Computed values

formula, symmetry, method, result
TiCoGe, P-62m, r²SCAN, states at the Fermi level per eV per atom of its element (Ti 3d) 0.55; states at the Fermi level per eV per atom of its element (Co 3d) 0.28; states at the Fermi level per eV per atom of its element (Ge 4s) 0.008; states at the Fermi level per eV per atom of its element (Ge 4p) 0.086
Y4MnOSe6, P63mc, r²SCAN, energy above hull 62 meV/atom; cohesive energy 5.32 eV/atom; density 5.71 g/cm³